With r2SCAN, we obtain for the scandium titanium tin nitride ScTi2SnN (#123) a density of states at the Fermi level of 0.77 per eV per atom.